At the HSE06 level, MgSi<sub>2</sub>B<sub>12</sub> (Pbam, #55) shows a calculated least direct gap of 2.60 eV. At the r²SCAN+rVV10 level, Mo<sub>3</sub>Sb<sub>5</sub>Te<sub>2</sub> (I4/mmm, #139) shows a density of 8.65 g/cm³, an energy above competing phases of -15 meV/atom and a cohesive energy of 3.83 eV/atom. At the r2SCAN level, PbO<sub>2</sub> (I4<sub>1</sub>/amd, #141) shows a formation energy of -0.89 eV per atom. When PbO2 (P42/mnm) is measured, the formation enthalpy is -66.3 kcal/mol (298 K). At the PBEsol level, Mg<sub>13</sub>Cd<sub>4</sub>Al<sub>12</sub> (I-43m, #217) shows a net magnetic moment of 0.00 μB per atom. According to r2SCAN, W<sub>7</sub>N<sub>8</sub> (Ama2, #40) has a formation energy of -0.20 eV per atom. At the HSE06 level, CaIn2As2 (P63/mmc) shows a calculated least direct gap of 0.55 eV and a calculated band gap with spin-orbit coupling of 0.53 eV. At the r2SCAN level, the (031) surface of ScHf4TaO12 (P21212) shows an adsorption energy of whole H2 in r2SCAN of -0.24 eV. According to r2SCAN, the (001) surface of CsPt2Sn (Pmmn) has a work function of 1.93 eV. According to r2SCAN, Ti2PtBN (R-3m) has a formation energy of -1.30 eV per atom. At the r2SCAN level, Ti<sub>3</sub>TaN<sub>4</sub> (I4/mmm, #139) shows a bulk modulus of 312 GPa. According to DD-r²SCANH with spin-orbit coupling, Sb<sub>8</sub>O<sub>9</sub> (R3m, #160) has a calculated band gap of 3.00 eV. According to r²SCAN+U, Mg<sub>14</sub>FeCrO<sub>16</sub> (Pmmm, #47) has a volume of 9.5 Å³ per atom. At the r2SCAN level, half-Heusler VNiSb shows a net magnetic moment of 0.67 μB per atom. At the HSE06 level, PbO (I4/mmm, #139) shows a calculated band gap of 2.65 eV. In experiments on PbO (phase not stated), the band gap is 2.8 eV. At the r2SCAN level, LaYRu<sub>4</sub>Si<sub>4</sub> (P4/nmm, #129) shows a net magnetic moment of 0.00 μB per atom. According to r²SCAN+U, BiFeO<sub>4</sub> (Cmmm, #65) has a formation energy of -1.27 eV per atom. At the r²SCAN+rVV10 level, Co<sub>2</sub>TaTe<sub>2</sub> (Pnma, #62) shows a volume of 19.6 Å³ per atom. According to HSE06, Mg<sub>2</sub>Hf<sub>5</sub>O<sub>12</sub> (P-1, #2) has a formation energy of -3.42 eV per atom. According to r2SCAN, a (310)-oriented Nb<sub>5</sub>S<sub>4</sub> surface (I4/m, #87) has a surface energy of 1.08 J/m². At the r²SCAN+rVV10 level, Ba<sub>2</sub>FeS<sub>4</sub> (P2<sub>1</sub>/m, #11) shows a density of 4.23 g/cm³, an energy above competing phases of 25 meV/atom, a cohesive energy of 4.73 eV/atom and a states at Fermi level of 0.29 per eV per atom. At the HSE06, as a correction to r²SCAN+rVV10 level, a (110)-oriented ScRhTe surface (F-43m, #216) shows an ionisation energy by HSE06 at the most stable face of 3.62 eV and an electron affinity by HSE06 of 2.56 eV. According to r2SCAN, Cu<sub>3</sub>B<sub>5</sub>O<sub>9</sub> (P2<sub>1</sub>2<sub>1</sub>2<sub>1</sub>, #19) has a net magnetic moment of 0.00 μB per atom. At the HSE06 level, CaAg<sub>2</sub>GeS<sub>4</sub> (I-42m, #121) shows a calculated band gap of 2.44 eV. According to r2SCAN, Pd5SnTe2 (I4/mmm) has a formation energy of -0.31 eV per atom.